{"formula": "LaIrPtSi2", "sg": "P4/nmm", "case": "(100) surface, 6.3 Å film", "xc": "PBEsol", "calculated Eg [eV]": 0.00}
{"formula": "LaAgSeTe", "sg": "R-3m", "case": "(11-20) surface, 9.5 Å film", "xc": "HSE06", "calculated Eg [eV]": 2.37}